Simulation summary

[r²SCAN] Ge at the (11-23)[1-100] symmetric tilt grain boundary in hcp Ru, one solute atom per 0.83 nm² (remark: this method missed its lab check): ΔE_seg for the most stable segregation site, bulk Ru substitutional reference (negative = attractive) = -1.06 eV